DFT results

AcAlF6 in R-3m, #166, at 8 GPa / CHGNet 0.3.0 (machine-learned potential) / average volume per atom: 12 Å3/atom
HgLaYZn in F-43m, #216 / r²SCAN / average volume per atom: 26 Å3/atom
Rh2B in Pnnm / PET-OMat-S (machine-learned potential) / average volume per atom: 12 Å3/atom
Ba2Au in Cmce / LDA / average volume per atom: 45 Å3/atom